non-crystalline InGaZnO₄, O atom (bonded to 2 In and 1 Ga; 3.80 Å from the defect) at an O vacancy (charge 0; the missing O was bonded to 3 In; nearest metals In at 1.7 Å, In at 1.8 Å, In at 2.1 Å, Zn at 3.1 Å and In at 3.2 Å) | r2SCAN (remark: not checked against measurements; a learned potential made the glass; with the core hole its sign may differ) | initial-state O 1s core-level shift (CLS) from the mean O binding energy in the defect-free film 0.04 eV | initial-state contribution to the O 1s binding energy shift, referenced to the same atom with no defect present -0.15 eV